Simulation summary

Crystal & Case & Method & Remark & ¹¹⁵In quadrupolar coupling constant C_Q [MHz] \\
\hline
amorphous InGaZnO4 (cooled at 270 K/ps) & In atom (bonded to 6 O; 3.59 Å from the defect) at an O vacancy (charge +2; the missing O was bonded to 1 In, 1 Ga and 2 Zn; nearest metals Zn at 1.6 Å, In at 2.3 Å, Zn at 2.3 Å, Ga at 2.7 Å and In at 3.4 Å) & HSE06 on r²SCAN geometries & such values missed their lab check, which had only other elements; a learned potential made the glass & 177 \\